Simulation summary

According to PBEsol, HgZnSeTe (R3m) (-3% biaxial strain in the (10-10) plane, other dimensions held) has a strain energy per atom of 20.45 meV atom⁻¹ and an average in-plane stress (σxx + σyy)/2 (tensile > 0) of -4.021 GPa. At the GFN1-xTB (tight binding) level, ordered Sn0.5Ge0.5 (I-4m2, tetragonal) (+1% biaxial strain parallel to (110), zero out-of-plane strain) shows a strain energy per atom of 3.061 meV atom⁻¹ and an average in-plane stress (σxx + σyy)/2 (tensile > 0) of 2.247 GPa. At the SevenNet-0 (machine-learned potential) level, WC-type niobium mononitride (biaxial ε∥ = +1.5%, (0001) plane) shows a strain energy per atom of 8.693 meV atom⁻¹ and an average in-plane stress (σxx + σyy)/2 (tensile > 0) of 8.181 GPa. According to PBE, marcasite-type ruthenium diarsenide (biaxial ε∥ = +3%, (001) plane) has a strain energy per atom of 34.34 meV atom⁻¹ and an average in-plane stress (σxx + σyy)/2 (tensile > 0) of 10.12 GPa. According to MACE-MPA-0 (machine-learned potential), GaNi2Sb (Pmn21, orthorhombic) (+2.4% strain along [001], no Poisson relaxation) has a strain energy per atom of 2.170 meV atom⁻¹ and a uniaxial stress (tension positive) of 1.854 GPa. At the PET-MAD-S 1.6 (machine-learned potential) level, ordered Zr0.5Ti0.5N (C2/m, monoclinic) (ε_[001] = -3%, uniaxial) shows a strain energy per atom of 10.33 meV atom⁻¹ and a uniaxial stress (tension positive) of -10.25 GPa. At the PBEsol level, a two-dimensional (2D) nanosheet of ordered PtS0.5Se1.5 (biaxial strain ε∥ = -1%) shows a strain energy per atom of 2.561 meV atom⁻¹ and an avg. in-plane σ2D (tension > 0) of -1.025 N/m. According to PBE+D3(BJ), PtHfS4 (P2/m, monoclinic) (ε_[100] = -2%, uniaxial) has a strain energy per atom of 1.119 meV atom⁻¹ and a uniaxial stress (tension positive) of -0.836 GPa.